Simulation summary

* wolframite-type indium tantalate: r²SCAN shear modulus 76 GPa, Young's modulus 202 GPa
* ordered CdTe0.75Se0.25 [I-42m]: r²SCAN+rVV10 calculated density 5.74 g/cm^3, ΔE vs. competing phases 7 meV per atom, cohesion energy 2.50 eV/atom
* Co-Pt compound Co4Pt [P21/m]: r²SCAN+rVV10 E_form -0.1 eV/atom
* Zr-V-Mo compound ZrVMo [Imma]: r²SCAN shear modulus 45 GPa, Young's modulus 123 GPa
* ordered Bi2Te2.5S0.5 [C2/m]: HSE06 calculated band-gap energy 0.7 eV
* lead uranate [Pbcm]: HSE06 calculated band-gap energy 3.3 eV
* Mo6GaGe [Pm-3], (211) surface: r²SCAN surface energy per unit area 2.7 J m-2
* (NH4)8Zr(TeBr6)3Br6 [Pm-3m]: HSE06+D3 V/N 17 Å^3/atom
* sodium tin sulfide (Na4Sn3S8) [C2/c]: HSE06 calculated lowest direct bandgap 2.85 eV, calculated electronic band gap Eg with SOC included 2.76 eV
* barium copper silicide (Ba2Cu5Si4) [C2/m], (001) slab, slab: large: the study of adsorption in BEEF-vdW (on RPBE's structures) σ(E_ads) of H2O from the BEEF-vdW ensemble 0.18 eV, σ(E_ads) of NH3 from the BEEF-vdW ensemble 0.21 eV, BEEF-vdW ensemble uncertainty in the adsorption energy difference between H2O and NH3 0.04 eV
* zirconium platinum germanide (ZrPtGe2) [P4/nmm], (103) slab: r²SCAN surface energy per unit area 1.3 J m-2
* Ga2GeI8 [C2/m]: r²SCAN+rVV10 calculated density 4.50 g/cm^3, ΔE vs. competing phases 13 meV per atom, cohesion energy 2.45 eV/atom
* Al2GeTe [I-42d], start: r²SCAN: G0W0 from r²SCAN minimum direct G0W0 band gap (r2SCAN starting point) 1.88 eV, difference between the direct and fundamental band gaps (G0W0 from r2SCAN) 0.00 eV
* gadolinium zirconium nitride (Gd2ZrN3) [P-3m1]: r²SCAN calculated band-gap energy 0.0 eV
* K-Cu-Sn compound KCuSn3 [I4mm], (112) slab: r²SCAN surface energy per unit area 0.5 J m-2
* alpha-zinc pyrovanadate: r²SCAN calculated density 3.95 g/cm^3, ΔE vs. competing phases -20 meV per atom, cohesion energy 5.17 eV/atom
* ScTi8Nb8Sb7O48 [P1]: r²SCANh V/N 12 Å^3/atom
* NbS [P-6m2], neutral S vacancy: r²SCAN ΔM_tot per vacancy 0.00 Bohr magnetons
* BiSb3Te6 [R-3m], H interstitial: r²SCAN+rVV10, against HSE06's band edges depth ΔE of the deepest defect level from the closer of Ec and Ev 0.12 eV, donor ionization energy ΔED from the conduction band edge 0.12 eV, acceptor charge transition level referenced to the VBM 0.40 eV, E_f(H_i⁺, EF = E_VBM) 1.42 eV
* rhombohedral C60 polymer (C) [R-3m], Ge on C's site: r²SCAN+rVV10, against HSE06's band edges acceptor charge transition level referenced to the VBM 1.17 eV, depth ΔE of the deepest defect level from the closer of Ec and Ev 0.15 eV, defect emission peak energy 0.99 eV, classical barrier for nonradiative carrier capture 1.39 eV
* antiperovskite MgCo3C [Pm-3m], (100) surface: r²SCAN surface energy per unit area 2.1 J m-2
* lead(IV) sulfide [I4/mcm], Cd interstitial: a hydrogen-like model (on r²SCAN's band mass) (remark: a hydrogen-like estimate) donor ionization energy ΔED from the conduction band edge 0.00 eV, depth ΔE of the deepest defect level from the closer of Ec and Ev 0.00 eV
* Mn16O3SF24 [I-42m]: r²SCAN+U max. atomic moment 4.21 Bohr magnetons, Js 0.00 T, magnetic energy difference ΔE = E_other − EFM (lowest-energy other order) -24 meV per magnetic atom
* Ba3Sc2O6 [I4/mmm], (001) surface: r²SCAN surface energy per unit area 0.6 J m-2
* (100)-oriented Na2Zn2Si2O7 surface [Ama2]: r²SCAN+rVV10 semi-local DFT electron affinity (EA) 2.00 eV, E_vac − E_VBM (semilocal DFT) 6.02 eV
* copper zinc silicon sulfide [Pmn21]: an optimally tuned hybrid with spin-orbit coupling calculated band-gap energy 3.0 eV [measured: optical gap = 3.25 eV (orthorhombic wurtz-stannite, optical band edge)]
* Mo7SeF48 [Im-3m]: HSE06+D3 calculated electronic band gap Eg with SOC included 6.20 eV, calculated density 2.71 g/cm^3, ΔE vs. competing phases 22 meV per atom
* magnesium cadmium oxide (Mg5CdO6) [C2/m]: HSE06 calculated band-gap energy 4.6 eV
* K2NiF4-type Sr2CoO4: r²SCAN calculated density 5.54 g/cm^3, ΔE vs. competing phases 18 meV per atom, cohesion energy 5.11 eV/atom, density of states at the Fermi energy 0.27 per eV per atom
* hafnium copper silicide (Hf3Cu4Si2) [P-62m]: GGA-PBEsol net magnetic moment μ 0.0 μB per atom
* thorium ruthenium silicide (ThRu2Si2) [I4/mmm]: r²SCAN net magnetic moment μ 0.0 μB per atom
* Ca-Pb compound CaPb3 [Pm-3m]: r²SCAN shear modulus 19 GPa, Young's modulus 51 GPa